| compound | space group | functional | remark | result |
|---|---|---|---|---|
| La2Pd3ZnSn4 | P-4m2 | r2SCAN | - | absorption of a small sphere in water (400 to 700 nm) 19 μm²/μm³; absorption of a small sphere in water (700 to 1350 nm) 7.7 μm²/μm³ |
| La6PS5 | C2/m | r2SCAN+rVV10 | - | bulk modulus 85 GPa |
| Co4InS8 | F-43m | r2SCAN | - | colour CIELAB (L*) 68; colour CIELAB (a*) -2; colour CIELAB (b*) 2; colour CIELAB (C*) 3 |
| NbRh5Ge | P4/mmm | r2SCAN | - | colour CIELAB (L*) 80; colour CIELAB (a*) -2; colour CIELAB (b*) -6; colour CIELAB (C*) 6 |
| La2PtZn3Ga4 | P-4m2 | r2SCAN | - | resistivity times mean free path along worst axis 18.6 ×10⁻¹⁶ Ω m² |
| Tl4HoTm3S8 | R-3m | HSE06 | 4f levels left out | calculated band gap with spin-orbit coupling 1.73 eV |
| FeSc2PuO8 | Cmmm | r2SCAN+U | - | field gradient Vzz (Fe) -9.49 ×10²¹ V/m²; field gradient's asymmetry (Fe) 0.52; field gradient Vzz (Sc) -2.77 ×10²¹ V/m²; field gradient's asymmetry (Sc) 0.70; quadrupole coupling size (Sc) 14.8 MHz; highest NQR line (Sc) 3.00 MHz |
| Rb2BaCaCl6 | P2_1/c | r2SCAN+rVV10 | - | mean electron mass 0.44 electron masses |
| Sc6IrZn5 | Cmmm | r2SCAN | - | electrons per atom (filled shells, Sc 3d) 2.1; band centre from the Fermi level (filled shells, Sc 3d) -1.81 eV; electrons per atom (filled shells, Ir 5d) 8.1; band centre from the Fermi level (filled shells, Ir 5d) -2.94 eV; electrons per atom (filled shells, Zn 3d) 9.9; band centre from the Fermi level (filled shells, Zn 3d) -7.29 eV |
| NpNi2Ge2 | I4/mmm | r2SCAN | - | quadrupole coupling size (Ge) 44.2 MHz; highest NQR line (Ge) 7.37 MHz |
| Hf2GeAs | R-3m | r2SCAN | - | states at the Fermi level per eV per atom of its element (Hf 5d) 0.58; states at the Fermi level per eV per atom of its element (Ge 4s) 0.010; states at the Fermi level per eV per atom of its element (Ge 4p) 0.13; states at the Fermi level per eV per atom of its element (As 4s) 0.008; states at the Fermi level per eV per atom of its element (As 4p) 0.13 |
| Sc3GaS2 | Immm | r2SCAN | - | energy of formation -1.62 eV per atom |
| Ni5CuIn2 | Pbam | r2SCAN | - | volume 12.8 Å³ per atom |
| Hf2Rh3In | P4/mmm | r2SCAN | - | colour CIELAB (L*) 70; colour CIELAB (a*) 4; colour CIELAB (b*) 1; colour CIELAB (C*) 4 |
| HgInVCl6 | C2 | r2SCAN+U+rVV10 | - | quadrupole coupling size (V) 8.55 MHz; highest NQR line (V) 1.69 MHz |
| L21 HoAg2In | - | r2SCAN | - | elastic constant (C11) 105 GPa; elastic constant (C12) 80.8 GPa; elastic constant (C44) 49.1 GPa |